Calculated properties

compound & space group & system & method & remark & ¹⁷⁷Hf isotropic hyperfine parameter a$_{iso}$ [MHz] & axial part (A∥ − A$_{iso}$)/2 of the ¹⁷⁷Hf hyperfine tensor [MHz] \\
\hline
monoclinic HfO2 & P21/c & Ti on Hf's site next to a vacancy of O, charge -2, spin 1, on the O site with 4 Hf at a mean 2.20 Å, about C1 symmetry, nucleus: Hf with 7 O at 2.08 to 2.27 Å, 3.39 Å from the atom with the most spin & DD-PBE0 on HSE06 geometries & hardly checked against measurements for such a metal; the isotropic part lacks core polarization & 5.07 & -0.12 \\